First-principles data

Calculations on gaseous Fe(PF3) (name: (trifluorophosphine)iron) with G0W0@ωB97X-D3(BJ)//ωB97X-D3(BJ) (remark: not checked against measurements; a ground state's spin is unsure) yield a BE of occupied level 7 (levels counted from the highest, degeneracies grouped) of 13.7 eV, a BE of occupied level 8 (levels counted from the highest, degeneracies grouped) of 16.0 eV, a BE of occupied level 9 (levels counted from the highest, degeneracies grouped) of 16.4 eV, a BE of occupied level 10 (levels counted from the highest, degeneracies grouped) of 17.5 eV, a BE of occupied level 11 (levels counted from the highest, degeneracies grouped) of 18.8 eV and a BE of occupied level 12 (levels counted from the highest, degeneracies grouped) of 19.5 eV.

Calculations on gaseous RuI2(CO)4 (name: tetracarbonyldiiodoruthenium) with G0W0@ωB97X-D3(BJ)//ωB97X-D3(BJ) (remark: not checked against measurements) yield a BE of occupied level 7 (levels counted from the highest, degeneracies grouped) of 11.3 eV, a BE of occupied level 8 (levels counted from the highest, degeneracies grouped) of 11.5 eV, a BE of occupied level 9 (levels counted from the highest, degeneracies grouped) of 15.6 eV, a BE of occupied level 10 (levels counted from the highest, degeneracies grouped) of 17.0 eV, a BE of occupied level 11 (levels counted from the highest, degeneracies grouped) of 17.4 eV and a BE of occupied level 12 (levels counted from the highest, degeneracies grouped) of 17.7 eV.

With G0W0@ωB97X-D3(BJ)//ωB97X-D3(BJ), we obtain for gaseous SiH3CH2SiH2Me (name: 1,3-disilabutane) a BE of occupied level 7 (levels counted from the highest, degeneracies grouped) of 14.3 eV, a BE of occupied level 8 (levels counted from the highest, degeneracies grouped) of 14.6 eV, a BE of occupied level 9 (levels counted from the highest, degeneracies grouped) of 14.9 eV, a BE of occupied level 10 (levels counted from the highest, degeneracies grouped) of 16.9 eV and a BE of occupied level 11 (levels counted from the highest, degeneracies grouped) of 17.7 eV.

With G0W0@ωB97X-D3(BJ)//ωB97X-D3(BJ), we obtain for gaseous LuOF (name: fluorooxolutetium) (remark: not checked against measurements) a BE of occupied level 7 (levels counted from the highest, degeneracies grouped) of 24.4 eV, a BE of occupied level 8 (levels counted from the highest, degeneracies grouped) of 33.1 eV and a BE of occupied level 9 (levels counted from the highest, degeneracies grouped) of 36.2 eV.

Calculations on gaseous InMe(dmp) (name: (3-dimethylaminopropyl)(methyl)indium) with G0W0@ωB97X-D3(BJ)//ωB97X-D3(BJ) (remark: not checked against measurements) yield a BE of occupied level 7 (levels counted from the highest, degeneracies grouped) of 11.8 eV, a BE of occupied level 8 (levels counted from the highest, degeneracies grouped) of 12.2 eV, a BE of occupied level 9 (levels counted from the highest, degeneracies grouped) of 13.0 eV, a BE of occupied level 10 (levels counted from the highest, degeneracies grouped) of 13.2 eV, a BE of occupied level 11 (levels counted from the highest, degeneracies grouped) of 13.8 eV and a BE of occupied level 12 (levels counted from the highest, degeneracies grouped) of 14.6 eV.

Calculations on gaseous Cr(CO)4(NCMe) (name: (acetonitrile)tetracarbonylchromium) with G0W0@ωB97X-D3(BJ)//ωB97X-D3(BJ) (remark: not checked against measurements) yield a BE of occupied level 7 (levels counted from the highest, degeneracies grouped) of 13.9 eV, a BE of occupied level 8 (levels counted from the highest, degeneracies grouped) of 14.3 eV, a BE of occupied level 9 (levels counted from the highest, degeneracies grouped) of 14.7 eV, a BE of occupied level 10 (levels counted from the highest, degeneracies grouped) of 15.2 eV, a BE of occupied level 11 (levels counted from the highest, degeneracies grouped) of 16.2 eV and a BE of occupied level 12 (levels counted from the highest, degeneracies grouped) of 17.0 eV.

Calculations on gaseous RuO2I (name: iododioxoruthenium) with G0W0@ωB97X-D3(BJ)//ωB97X-D3(BJ) (remark: not checked against measurements) yield a BE of occupied level 7 (levels counted from the highest, degeneracies grouped) of 12.5 eV, a BE of occupied level 8 (levels counted from the highest, degeneracies grouped) of 13.2 eV, a BE of occupied level 9 (levels counted from the highest, degeneracies grouped) of 13.9 eV, a BE of occupied level 10 (levels counted from the highest, degeneracies grouped) of 14.0 eV, a BE of occupied level 11 (levels counted from the highest, degeneracies grouped) of 15.1 eV and a BE of occupied level 12 (levels counted from the highest, degeneracies grouped) of 15.5 eV.

With G0W0@ωB97X-D3(BJ)//ωB97X-D3(BJ), we obtain for gaseous Si(iPr)4 (name: tetraisopropylsilane) a BE of occupied level 7 (levels counted from the highest, degeneracies grouped) of 13.8 eV, a BE of occupied level 8 (levels counted from the highest, degeneracies grouped) of 14.1 eV, a BE of occupied level 9 (levels counted from the highest, degeneracies grouped) of 14.6 eV, a BE of occupied level 10 (levels counted from the highest, degeneracies grouped) of 15.2 eV, a BE of occupied level 11 (levels counted from the highest, degeneracies grouped) of 15.6 eV and a BE of occupied level 12 (levels counted from the highest, degeneracies grouped) of 15.8 eV.

With G0W0@ωB97X-D3(BJ)//ωB97X-D3(BJ), we obtain for gaseous Cu(OH)(dmap) (name: (1-dimethylamino-2-propoxo)(hydroxo)copper) (remark: not checked against measurements) a BE of occupied level 7 (levels counted from the highest, degeneracies grouped) of 10.4 eV, a BE of occupied level 8 (levels counted from the highest, degeneracies grouped) of 10.8 eV, a BE of occupied level 9 (levels counted from the highest, degeneracies grouped) of 10.9 eV, a BE of occupied level 10 (levels counted from the highest, degeneracies grouped) of 11.7 eV, a BE of occupied level 11 (levels counted from the highest, degeneracies grouped) of 11.7 eV and a BE of occupied level 12 (levels counted from the highest, degeneracies grouped) of 11.8 eV.

With G0W0@ωB97X-D3(BJ)//ωB97X-D3(BJ), we obtain for gaseous IrCp(CO)(N2) (name: carbonyl(cyclopentadienyl)(dinitrogen)iridium) (remark: not checked against measurements) a BE of occupied level 7 (levels counted from the highest, degeneracies grouped) of 13.7 eV, a BE of occupied level 8 (levels counted from the highest, degeneracies grouped) of 14.1 eV, a BE of occupied level 9 (levels counted from the highest, degeneracies grouped) of 14.6 eV, a BE of occupied level 10 (levels counted from the highest, degeneracies grouped) of 14.9 eV, a BE of occupied level 11 (levels counted from the highest, degeneracies grouped) of 15.6 eV and a BE of occupied level 12 (levels counted from the highest, degeneracies grouped) of 15.8 eV.

With G0W0@ωB97X-D3(BJ)//ωB97X-D3(BJ), we obtain for gaseous RhCp(C2Me2) (name: (2-butyne)(cyclopentadienyl)rhodium) (remark: not checked against measurements) a BE of occupied level 7 (levels counted from the highest, degeneracies grouped) of 10.7 eV, a BE of occupied level 8 (levels counted from the highest, degeneracies grouped) of 10.8 eV, a BE of occupied level 9 (levels counted from the highest, degeneracies grouped) of 13.2 eV, a BE of occupied level 10 (levels counted from the highest, degeneracies grouped) of 13.2 eV, a BE of occupied level 11 (levels counted from the highest, degeneracies grouped) of 13.8 eV and a BE of occupied level 12 (levels counted from the highest, degeneracies grouped) of 14.1 eV.

With G0W0@ωB97X-D3(BJ)//ωB97X-D3(BJ), we obtain for gaseous InH(OEt) (name: ethoxohydridoindium) (remark: not checked against measurements) a BE of occupied level 7 (levels counted from the highest, degeneracies grouped) of 13.4 eV, a BE of occupied level 8 (levels counted from the highest, degeneracies grouped) of 14.3 eV, a BE of occupied level 9 (levels counted from the highest, degeneracies grouped) of 15.3 eV, a BE of occupied level 10 (levels counted from the highest, degeneracies grouped) of 15.9 eV, a BE of occupied level 11 (levels counted from the highest, degeneracies grouped) of 19.9 eV and a BE of occupied level 12 (levels counted from the highest, degeneracies grouped) of 23.5 eV.

With G0W0@ωB97X-D3(BJ)//ωB97X-D3(BJ), we obtain for gaseous SiMe2(SiMe3) (name: dimethyl(trimethylsilyl)silicon) (remark: not checked against measurements) a BE of occupied level 7 (levels counted from the highest, degeneracies grouped) of 13.9 eV, a BE of occupied level 8 (levels counted from the highest, degeneracies grouped) of 14.3 eV, a BE of occupied level 9 (levels counted from the highest, degeneracies grouped) of 14.6 eV, a BE of occupied level 10 (levels counted from the highest, degeneracies grouped) of 14.8 eV, a BE of occupied level 11 (levels counted from the highest, degeneracies grouped) of 16.1 eV and a BE of occupied level 12 (levels counted from the highest, degeneracies grouped) of 16.4 eV.

Calculations on gaseous Ru(OMe)2 (name: dimethoxoruthenium) with G0W0@ωB97X-D3(BJ)//ωB97X-D3(BJ) (remark: not checked against measurements) yield a BE of occupied level 7 (levels counted from the highest, degeneracies grouped) of 10.5 eV, a BE of occupied level 8 (levels counted from the highest, degeneracies grouped) of 10.6 eV, a BE of occupied level 9 (levels counted from the highest, degeneracies grouped) of 10.8 eV, a BE of occupied level 10 (levels counted from the highest, degeneracies grouped) of 11.3 eV, a BE of occupied level 11 (levels counted from the highest, degeneracies grouped) of 11.4 eV and a BE of occupied level 12 (levels counted from the highest, degeneracies grouped) of 12.0 eV.

Calculations on gaseous Ni(PF3)4 (name: tetrakis(trifluorophosphine)nickel) with G0W0@ωB97X-D3(BJ)//ωB97X-D3(BJ) (remark: not checked against measurements) yield a BE of occupied level 7 (levels counted from the highest, degeneracies grouped) of 17.7 eV, a BE of occupied level 8 (levels counted from the highest, degeneracies grouped) of 18.8 eV, a BE of occupied level 9 (levels counted from the highest, degeneracies grouped) of 19.5 eV, a BE of occupied level 10 (levels counted from the highest, degeneracies grouped) of 19.7 eV, a BE of occupied level 11 (levels counted from the highest, degeneracies grouped) of 22.8 eV and a BE of occupied level 12 (levels counted from the highest, degeneracies grouped) of 22.9 eV.

With G0W0@ωB97X-D3(BJ)//ωB97X-D3(BJ), we obtain for gaseous Hf(NMe2)2(NEtMe) (name: bis(dimethylamido)(ethylmethylamido)hafnium) (remark: not checked against measurements) a BE of occupied level 7 (levels counted from the highest, degeneracies grouped) of 13.0 eV, a BE of occupied level 8 (levels counted from the highest, degeneracies grouped) of 13.8 eV, a BE of occupied level 9 (levels counted from the highest, degeneracies grouped) of 13.8 eV, a BE of occupied level 10 (levels counted from the highest, degeneracies grouped) of 14.7 eV, a BE of occupied level 11 (levels counted from the highest, degeneracies grouped) of 15.0 eV and a BE of occupied level 12 (levels counted from the highest, degeneracies grouped) of 15.3 eV.